First-principles data

triclinic ZnIn3AsS4 (space group #1) by hybrid DFT (HSE06) => formation enthalpy -0.66 eV/atom